{"compound": "lone Al adatom on an Mo-doped Al(111) surface (1/4 of top-layer sites substituted)", "method": "transition-state theory on RPBE with PBEsol's prefactor", "remark": "not checked against measurements; the added element's arrangement is assumed; the prefactor is assumed, and may be tenfold off; only a scale, as the barrier is under 3 kT", "per-path rate constant for adatom exchange with a surface atom at 250 °C [s⁻¹]": 3.4e+11, "per-path rate constant for adatom exchange with a surface atom at 400 °C [s⁻¹]": 5.7e+11}
{"compound": "individual Ir adatom on a one-atom-thick Cu overlayer lattice-matched to its Ir(111) substrate", "method": "transition-state theory on r²SCAN+rVV10", "remark": "not checked against measurements; it's partly embedded in the top layer; the added element's arrangement is assumed; the prefactor is assumed, and may be tenfold off", "per-path rate constant for adatom exchange with a surface atom at 25 °C [s⁻¹]": 1.7e+09, "per-path rate constant for adatom exchange with a surface atom at 100 °C [s⁻¹]": 9e+09, "per-path rate constant for adatom exchange with a surface atom at 250 °C [s⁻¹]": 5.9e+10, "per-path rate constant for adatom exchange with a surface atom at 400 °C [s⁻¹]": 1.7e+11}
{"compound": "single Ru adatom on the Ta_0.75Cr_0.25 top layer of Ta(110)", "method": "transition-state theory on r²SCAN+rVV10 with PBEsol's prefactor", "remark": "not checked against measurements; the program warned about an electronic state; the added element's arrangement is assumed; the prefactor is assumed, and may be tenfold off", "per-path rate constant for adatom exchange with a surface atom at 25 °C [s⁻¹]": 1.3e-09, "per-path rate constant for adatom exchange with a surface atom at 100 °C [s⁻¹]": 2.3e-05, "per-path rate constant for adatom exchange with a surface atom at 250 °C [s⁻¹]": 1.7, "per-path rate constant for adatom exchange with a surface atom at 400 °C [s⁻¹]": 820}
{"compound": "Hf monomer on W(211)", "method": "transition-state theory on RPBE with PBEsol's prefactor", "remark": "the same calculation in r2SCAN+rVV10 missed its lab check on barriers; the prefactor is assumed, and may be tenfold off", "per-path rate constant for adatom exchange with a surface atom at 25 °C [s⁻¹]": 2.9e-24, "per-path rate constant for adatom exchange with a surface atom at 100 °C [s⁻¹]": 4.6e-17, "per-path rate constant for adatom exchange with a surface atom at 250 °C [s⁻¹]": 7.4e-09, "per-path rate constant for adatom exchange with a surface atom at 400 °C [s⁻¹]": 0.00026}
{"compound": "Ge monomer on Cu(110)", "method": "transition-state theory on PBEsol with r²SCAN+rVV10's prefactor", "remark": "the same calculation in r2SCAN+rVV10 missed its lab check on barriers; the prefactor is assumed, and may be tenfold off", "per-path rate constant for adatom exchange with a surface atom at 25 °C [s⁻¹]": 840000, "per-path rate constant for adatom exchange with a surface atom at 100 °C [s⁻¹]": 1.7e+07, "per-path rate constant for adatom exchange with a surface atom at 250 °C [s⁻¹]": 5.1e+08, "per-path rate constant for adatom exchange with a surface atom at 400 °C [s⁻¹]": 3.3e+09}
{"compound": "Ti monomer on Au(111)", "method": "transition-state theory on RPBE with r²SCAN+rVV10's prefactor", "remark": "the same calculation in r2SCAN+rVV10 missed its lab check on barriers; the adatom is metastable, as it's lower once it enters or rearranges the surface; the prefactor is assumed, and may be tenfold off", "per-path rate constant for adatom exchange with a surface atom at 25 °C [s⁻¹]": 3e+10, "per-path rate constant for adatom exchange with a surface atom at 100 °C [s⁻¹]": 7.5e+10}
{"compound": "Nb monomer on Pt(100)", "method": "transition-state theory on RPBE with r²SCAN+rVV10's prefactor", "remark": "the same calculation in r2SCAN+rVV10 missed its lab check on barriers; the adatom is metastable, as it's lower once it enters or rearranges the surface; the prefactor is assumed, and may be tenfold off", "per-path rate constant for adatom exchange with a surface atom at 25 °C [s⁻¹]": 7.1e+09, "per-path rate constant for adatom exchange with a surface atom at 100 °C [s⁻¹]": 2.4e+10, "per-path rate constant for adatom exchange with a surface atom at 250 °C [s⁻¹]": 1e+11}
{"compound": "single Ru adatom on the Co_0.75Ti_0.25 top layer of Co(0001)", "method": "transition-state theory on r²SCAN+rVV10 with RPBE's prefactor", "remark": "not checked against measurements; the added element's arrangement is assumed; the prefactor is assumed, and may be tenfold off", "per-path rate constant for adatom exchange with a surface atom at 25 °C [s⁻¹]": 1.1e-06, "per-path rate constant for adatom exchange with a surface atom at 100 °C [s⁻¹]": 0.0054, "per-path rate constant for adatom exchange with a surface atom at 250 °C [s⁻¹]": 88, "per-path rate constant for adatom exchange with a surface atom at 400 °C [s⁻¹]": 19000}